According to MACE-MPA-0 (machine-learned potential), rhombohedral CaGeS<sub>2</sub>O<sub>8</sub> (space group R-3m, #166) has a V/N of 12.8 A^3/atom.